Task: estimate the PBE+rVV10L result for the (101̄1) surface plane of GeSb₂Te₄ (GST124) [R3̄m, no. 166] (7.3-Å-thick slab) (remark: doubtful: it includes the strain energy of another functional's geometry).
Answer: E_surf 0.39 J m-2